Simulation summary

| Crystal | Space group | System | Functional | Remark | γ_surf [J m⁻²] |
|---|---|---|---|---|---|
| K4H3F | I4/mmm | (100) surface, 13.7 Å film | rMS-RPBEl | doubtful: it includes the strain energy of another functional's geometry | 0.07 |